ferroelectric o-phase (Pca21) Hf0.5Zr0.5O2 (001) layer between two grounded Mo (110) contacts, 8 cation layers thick, ordered alloy, bcc Mo strained to match the film, abrupt interfaces, single domain, polarization relative to cubic fluorite, 1/2 extra O per outermost cation at the top interface, P pointing toward that interface
functional: TASK on r²SCAN+rVV10 geometries
remark: the same calculation in HSE06 missed its lab check
electron SBH at the interface on the tail side of the polarization vector: 1.90 eV
Φn (P pointing toward the interface): 1.81 eV
depth of the valence-band maximum below the electrode Fermi level (P away from the interface): 3.44 eV
EF − EV at the interface that the polarisation points towards: 3.53 eV

a shorted capacitor of polar (Pca21) Hf0.5Zr0.5O2 (001) between W(110) electrodes, 8 cation planes thick, ordered alloy, at +1% biaxial strain, bcc W strained to fit the film, abrupt single-domain model, polarization counted from cubic fluorite
functional: TASK on r²SCAN+rVV10 geometries
remark: the same calculation in HSE06 missed its lab check
electron SBH at the interface on the tail side of the polarization vector: 1.91 eV
Φn (P pointing toward the interface): 2.26 eV
depth of the valence-band maximum below the electrode Fermi level (P away from the interface): 3.41 eV
EF − EV at the interface that the polarisation points towards: 3.06 eV